Computed values

amorphous HfO2 surface at a coverage of 6.7 OH per nm², surface Hf atom (bonded to 6 O, and to N of the adsorbate; 3.2 Å below the adsorbate-free surface's top heavy atom) beside intact adsorbed HNEt2, coverage 0.84 per nm² / PBEsol ΔSCF on r2SCAN+rVV10 geometries (remark: its lab check passed, but had no case like this; one small patch, and a learned potential made the glass; its calibration, in a metal, may not carry over; less sure for a transition metal in a compound) / Hf 4f7/2 binding energy (referenced to the vacuum level of the adsorbate-free surface, calibrated to one measured line) 20.37 eV